Computed values

Within HSE06, the F(O) defect in potassium germanyl phosphate (No. 33) (4a position with (x, y, z) = (0.23, 0.55, 0.69)) is found to have a charge-state transition level (+1/−1) referenced to the VBM of 4.34 eV and a charge-state transition level (+1/−1) under the CBM of 1.30 eV.
The V(Fe) defect in niobium iron antimonide (No. 216) was studied in r2SCAN with HSE06 band edges (remark: further charges may be stable), where its charge-state transition level (+2/+1) referenced to the VBM equals 1.25 eV, its charge-state transition level (+2/+1) under the CBM equals 0.01 eV, its charge-state transition level (+1/0) referenced to the VBM equals 1.26 eV and its charge-state transition level (+1/0) under the CBM equals 0.00 eV.
Within HSE06, the Ge(As) defect in IrSbAs (No. 14) is found to have a charge-state transition level (0/−1) referenced to the VBM of 0.00 eV and a charge-state transition level (0/−1) under the CBM of 1.27 eV.
Within HSE06, the H(i) defect in TiFeIrAl (No. 216) is found to have a charge-state transition level (+1/0) referenced to the VBM of 0.69 eV and a charge-state transition level (+1/0) under the CBM of 0.93 eV.
The V(Ta) defect in Sr2InTaO6 (No. 12) was studied in HSE06, where its charge-state transition level (−3/−5) referenced to the VBM equals 2.33 eV and its charge-state transition level (−3/−5) under the CBM equals 3.39 eV.
Within DD-RSH-CAM, N on O's site in Sr4RhTaO8 (Cmmm) (site 8o at 0.25 0 0.25) is found to have a charge-state transition level (+1/0) referenced to the VBM of 1.34 eV, a charge-state transition level (+1/0) under the CBM of 3.81 eV, a charge-state transition level (0/−1) referenced to the VBM of 1.68 eV and a charge-state transition level (0/−1) under the CBM of 3.48 eV.
Within r2SCAN with HSE06 band edges, the As(i) defect in GeAs2O4 (No. 14) (remark: further charges may be stable) is found to have a charge-state transition level (0/−1) referenced to the VBM of 1.54 eV, a charge-state transition level (0/−1) under the CBM of 2.44 eV, a charge-state transition level (−1/−3) referenced to the VBM of 2.72 eV and a charge-state transition level (−1/−3) under the CBM of 1.26 eV.
Within DD-RSH-CAM, F on S's site in AgCuHgSiS4 (I-4) is found to have a charge-state transition level (+1/−1) referenced to the VBM of 1.56 eV and a charge-state transition level (+1/−1) under the CBM of 0.34 eV.
The F(O) defect in Hf7ZrO16 (No. 2) (Wyckoff site 2i, x = 0.24, y = 0.95, z = 0.36) was studied in r2SCAN with HSE06 band edges (remark: further charges may be stable), where its charge-state transition level (+1/0) referenced to the VBM equals 4.83 eV and its charge-state transition level (+1/0) under the CBM equals 0.76 eV.
The Ge(Ga)-V(Ga) associate in beta-gallium oxide (No. 12) was studied in HSE06 (remark: the host may rearrange around Ge_Ga–v_Ga(+1)), where its charge-state transition level (+1/0) referenced to the VBM equals 0.66 eV and its charge-state transition level (+1/0) under the CBM equals 3.52 eV.
The Li(Zn) defect in Cd3ZnTe4 (No. 121) was studied in HSE06, where its charge-state transition level (0/−1) referenced to the VBM equals 0.06 eV and its charge-state transition level (0/−1) under the CBM equals 1.65 eV.
The Zr(Ba) defect in Ba3Zr2O7 (No. 139) (4e Wyckoff site, (x, y, z) = (0, 0, 0.19)) was studied in HSE06 (remark: further charges may be stable), where its charge-state transition level (+2/+1) referenced to the VBM equals 4.37 eV and its charge-state transition level (+2/+1) under the CBM equals 0.32 eV.
Within r2SCAN with HSE06 band edges, the Cu(Be) defect in Be2PN3 (No. 36) is found to have a charge-state transition level (+2/+1) referenced to the VBM of 0.12 eV, a charge-state transition level (+2/+1) under the CBM of 6.21 eV, a charge-state transition level (+1/0) referenced to the VBM of 1.21 eV, a charge-state transition level (+1/0) under the CBM of 5.12 eV, a charge-state transition level (0/−1) referenced to the VBM of 2.87 eV and a charge-state transition level (0/−1) under the CBM of 3.46 eV.
Fe on Ca's site in cubic antiperovskite Ca3GeO (Pm-3m) was studied in r2SCAN with HSE06 band edges, where its charge-state transition level (0/−1) referenced to the VBM equals 0.10 eV and its charge-state transition level (0/−1) under the CBM equals 0.39 eV.
Within HSE06, the V(O) defect in gamma-yttrium disilicate (No. 14) (2a position with (x, y, z) = (0, 0, 0)) (remark: further charges may be stable) is found to have a charge-state transition level (+2/0) referenced to the VBM of 3.85 eV and a charge-state transition level (+2/0) under the CBM of 2.88 eV.
Within HSE06, the La(i) defect in lanthanum oxyorthosilicate (No. 14) is found to have a charge-state transition level (0/−2) referenced to the VBM of 5.50 eV and a charge-state transition level (0/−2) under the CBM of 0.74 eV.